Computed values

r2SCAN+rVV10 gives the point defect S_{O} (site 2 of 2) in LuGe2TaO8 (No. 82) (1 in 16) a computed largest gap near E_F of 2.861 eV and a computed HOMO-LUMO energy gap ΔE_HL of 2.861 eV.
r2SCAN0 predicts that the point defect Se_{O} in MgHOF (No. 62) (1 in 8) has a computed largest gap near E_F of 5.578 eV and a computed HOMO-LUMO energy gap ΔE_HL of 5.578 eV.
revM06 predicts that Cs2AgNbSe4 (Fddd) has a computed largest gap near E_F of 4.348 eV and a computed HOMO-LUMO energy gap ΔE_HL of 4.348 eV.
r²SCAN gives the point defect La_{K} in KNbO3 (No. 6) (1 in 6) a computed largest gap near E_F of 2.316 eV and a computed HOMO-LUMO energy gap ΔE_HL of 0.000 eV.
GGA-PBEsol predicts that the neutral point defect V_{Li} (site 2 of 5) in Li8TeSe3O16 (No. 3) (28-atom cell) (remark: doubtful) has a computed largest gap near E_F of 2.013 eV.
DFT-LDA gives Ag substituting for K (site 1 of 2) in K2PbZrSe4 (P2/m) (1 in 8) a computed largest gap near E_F of 0.449 eV and a computed HOMO-LUMO energy gap ΔE_HL of 0.449 eV.
HSE predicts that CsSiTe3 (No. 9) has a computed largest gap near E_F of 1.955 eV and a computed HOMO-LUMO energy gap ΔE_HL of 1.955 eV.
HSE gives the point defect Pt_{Pd} in Cs2PdH2 (No. 58) (1 in 6) a computed largest gap near E_F of 2.564 eV and a computed HOMO-LUMO energy gap ΔE_HL of 2.564 eV.
r²SCAN gives the point defect Li_{Mg} in ordered Mg0.5Cd0.5S (No. 115) (1 in 8) a computed largest gap near E_F of 2.500 eV and a computed HOMO-LUMO energy gap ΔE_HL of 0.000 eV.
PBE0 gives Hf substituting for Ta (site 2 of 2) in LaLuTa2O8 (P2) (1 in 4) a computed largest gap near E_F of 4.334 eV, a computed HOMO-LUMO energy gap ΔE_HL of 1.486 eV, a total spin magnetic moment of the cell of 1 μ_B and a maximum site-projected spin moment of 0.399 μ_B.
HSE gives a two-dimensional crystal of ScSb3Se4Te2 a computed largest gap near E_F of 1.327 eV and a computed HOMO-LUMO energy gap ΔE_HL of 1.327 eV.
HSE predicts that the neutral point defect Ar_{i} in RbFeO6I (No. 149) (27-atom cell) has a computed largest gap near E_F of 3.170 eV, a computed HOMO-LUMO energy gap ΔE_HL of 3.170 eV, a total spin magnetic moment of the cell of 6 μ_B and a maximum site-projected spin moment of 1.867 μ_B.
r²SCAN gives the point defect Te_{S} (site 1 of 3) in BeLa3AlS7 (No. 173) (1 in 28) a computed largest gap near E_F of 2.280 eV and a computed HOMO-LUMO energy gap ΔE_HL of 2.280 eV.
HSE predicts that a neutral Al vacancy (site 2 of 2) in In2AlN3 (R3) (24-atom cell) has a computed largest gap near E_F of 0.367 eV, a computed HOMO-LUMO energy gap ΔE_HL of 0.000 eV, a total spin magnetic moment of the cell of 3 μ_B and a maximum site-projected spin moment of 0.698 μ_B.
DD-PBE0 predicts that SrBiVO5 (No. 2) has a computed largest gap near E_F of 4.920 eV and a computed HOMO-LUMO energy gap ΔE_HL of 4.920 eV.
DD-RSH-CAM predicts that the neutral point defect Sr_{i} in Sr4SnO6 (No. 167) (44-atom cell) has a computed largest gap near E_F of 3.740 eV and a computed HOMO-LUMO energy gap ΔE_HL of 3.740 eV.